Ni6InAs (P4/mmm), -1% biaxial strain in the (001) plane / PBE / lattice strain Δd/d<sub>0</sub> of the (001) planes 1.153 %
Pb<sub>9</sub>TiO<sub>11</sub> (P4), -0.75% biaxial strain in the (001) plane / PBE+D3(BJ) / lattice strain Δd/d<sub>0</sub> of the (001) planes 2.020 %
SrCaRu2O6 (I-42m), +2% biaxial strain in the (001) plane / PBEsol / lattice strain Δd/d<sub>0</sub> of the (001) planes -3.298 %
tetragonal rutile tin dioxide, +2% biaxial strain in the (001) plane / PBEsol / lattice strain Δd/d<sub>0</sub> of the (001) planes -1.298 %
Ta2Si3C5 (I-4m2), +1.6% biaxial strain in the (001) plane / PBEsol / lattice strain Δd/d<sub>0</sub> of the (001) planes -1.589 %
MoGeSi (I4mm), +0.8% biaxial strain in the (001) plane / PBEsol / lattice strain Δd/d<sub>0</sub> of the (001) planes -0.325 %
Sr2RuSnO6 (I4/m, tetragonal), biaxial ε∥ = +0.8%, (001) plane / PBEsol / lattice strain Δd/d<sub>0</sub> of the (001) planes -0.559 %
CsAg2In2As3 (P-4m2), -0.75% biaxial strain in the (001) plane / PBEsol / lattice strain Δd/d<sub>0</sub> of the (001) planes 0.691 %
ordered In<sub>0.125</sub>Ga<sub>0.625</sub>Al<sub>0.25</sub>N (I-4m2), +0.5% biaxial strain in the (001) plane / PBEsol / lattice strain Δd/d<sub>0</sub> of the (001) planes -0.562 %
Ba2NbSnO6 (P4/mmm), -0.75% biaxial strain in the (001) plane / PBE / lattice strain Δd/d<sub>0</sub> of the (001) planes 0.508 %
CdHgSe2 (P-4m2), +1% biaxial strain in the (001) plane / PBEsol / lattice strain Δd/d<sub>0</sub> of the (001) planes -1.573 %
δ′-dititanium nitride, -2.4% biaxial strain in the (001) plane / PBEsol / lattice strain Δd/d<sub>0</sub> of the (001) planes 1.385 %